Simulation summary

Within r2SCAN ΔSCF on r2SCAN+rVV10 geometries, a surface Ir atom (bonded to 9 Ir, and to I of the adsorbate; 1.2 Å below the adsorbate-free surface's top heavy atom; one of 3 alike) beside intact adsorbed HfI4 on (2×2) phase of fcc-site O on Ir(111) at 1/4 ML coverage (adsorbate coverage of 0.98 per nm²) (remark: its lab check passed, but had no case like this; partly dissociated, with a bond stretched by over 18%; at best metastable, as a reacted form is lower; a bond of the surface opens) is found to have an Ir 4f7/2 binding energy (referenced to the Fermi level, calibrated to one measured line) of 60.36 eV, an Ir 4f7/2 chemical shift referenced to the substrate's own Ir 4f7/2 line of -0.45 eV, an initial-state term of ΔEB(Ir 4f7/2) relative to the substrate line of -0.49 eV and a ΔBE_final(Ir 4f7/2) vs. substrate peak of 0.04 eV.